First-principles data

r2SCAN+rVV10 predicts that monoclinic RbTlPu2Cl8 (rubidium thallium plutonium chloride) (space group P2/m, no. 10) has an electron effective mass for density of states calculations of 22 mₑ, a conduction band effective density of states N_c at 300 K of 2.5e+21 cm⁻³, a ΔE to next CB (same spin) of 0.16 eV, a valence-band density-of-states effective mass of 30 mₑ, a VB effective density of states at 300 K of 4.1e+21 cm⁻³ and a separation of the two highest valence bands in the VBM spin channel of 0.09 eV.